Simulation summary

According to PBEsol, Mg3NiPd2Ga3 in P-62m, No. 189 (remark: doubtful: the cell and its end members may not have kept one structure) has an energy of mixing ΔE_mix (reference states: MgPdGa and MgNiGa, both in space group P-62m) of -21.31 meV/atom.
According to LDA, Mg3Ni2PdGa3 in P-6, No. 174 (remark: doubtful: it includes the strain energy of another functional's geometry) has an energy of mixing ΔE_mix (reference states: MgPdGa and MgNiGa, both in space group P-62m) of -11.14 meV/atom.